First-principles data

CdAt2 (R-3m, #166), nanosheet, 2-layer stack / LDA / directional harmonic mean hole mass ⟨1/mh*⟩⁻¹: 0.443 mₑ
MgZn2SnSe4 (I-42m) / GGA-PBEsol / directional harmonic mean hole mass ⟨1/mh*⟩⁻¹: 0.692 mₑ / ω_max(Γ) of the simulation cell: 291.6 cm-1
ordered SrPb2Te0.5Se2.5 (C2/m, #12) / r²SCAN / directional harmonic mean hole mass ⟨1/mh*⟩⁻¹: 0.289 mₑ / ΔE_mix vs. P-3m1 SrPb2Te3 and P-3m1 SrPb2Se3: -1.867 meV per atom
ordered Ga0.125Al0.875As (Pmm2, #25) / GGA-PBEsol / directional harmonic mean hole mass ⟨1/mh*⟩⁻¹: 0.210 mₑ
W2SnS5Te (Cm) / r²SCAN / directional harmonic mean hole mass ⟨1/mh*⟩⁻¹: 0.530 mₑ
MgCd2SSe2 (Imm2) / GGA-PBEsol (remark: doubtful) / directional harmonic mean hole mass ⟨1/mh*⟩⁻¹: 0.314 mₑ
2H-SnS2 (P-3m1, #164) / r2SCAN+D3(BJ)-ATM+SOC / directional harmonic mean hole mass ⟨1/mh*⟩⁻¹: 1.324 mₑ
HgCd5S3Te3 (Cm, #8) / GGA-PBEsol (remark: doubtful: the gap is so narrow that the bands may be inverted) / directional harmonic mean hole mass ⟨1/mh*⟩⁻¹: 0.109 mₑ
Cu3Na3P2Se7S (P1, #1) / GGA-PBEsol / directional harmonic mean hole mass ⟨1/mh*⟩⁻¹: 0.744 mₑ / ΔE_mix vs. P1 Na3Cu3P2S8 and P1 Na3Cu3P2Se8: -0.427 meV per atom
KGeO6I (P312, #149) / TM (remark: doubtful) / directional harmonic mean hole mass ⟨1/mh*⟩⁻¹: 4.985 mₑ
Mg2Pb3Se3Te2 (Imm2) / TASK / directional harmonic mean hole mass ⟨1/mh*⟩⁻¹: 0.449 mₑ
Zr3S5Te (R3, #146) / HSE06+D3 / directional harmonic mean hole mass ⟨1/mh*⟩⁻¹: 0.383 mₑ
N2S3Cl2 (P21, #4) / r2SCAN+D3(BJ) / directional harmonic mean hole mass ⟨1/mh*⟩⁻¹: 1.988 mₑ
ordered CsMg0.5Cd0.5Sb0.75As0.25 (Fmm2, #42) / GGA-PBEsol (remark: doubtful: the gap is so narrow that the bands may be inverted) / directional harmonic mean hole mass ⟨1/mh*⟩⁻¹: 0.382 mₑ
Li2PbF6 (P-31m) / vdW-DF3-opt2 (remark: doubtful) / directional harmonic mean hole mass ⟨1/mh*⟩⁻¹: 5.747 mₑ
CdPb4Te2Se3 (Cm, #8) / GGA-PBEsol / directional harmonic mean hole mass ⟨1/mh*⟩⁻¹: 0.199 mₑ